Wulff shape of monoclinic (P21/c) ZrO2, with water at a chemical potential of -1.0 eV from a free molecule's energy at 0 K, built from the faces (-101), (-111), (001), (010), (011), (100), (101), (110), (111) / r2SCAN+rVV10 (remark: not checked against measurements) / area share of the (101) faces: 2 %